Simulation summary

1. a Si dangling bond (backed by two Si and one O) with P in place of the Si near the interface of HfSiO4 on Si(001), 0.6 Å into the Si from interface 2, the lower (001) face of Si against HfSiO4: DFT-HSE06 (remark: one site in one model; shallow levels aren't counted) stable defect charge state q from VBM to CBM of Si 0.00 e
2. interface model 2 of SiO<sub>2</sub> on Si(001), Si dangling bond (backed by three Si, a model of the Pb1 centre) with added F near the interface, 1.1 angstroms inside the silicon from interface 2: DFT-HSE06 (remark: one site in one model; shallow levels aren't counted; a lower structure may be missing) stable defect charge state q from VBM to CBM of Si 0.00 e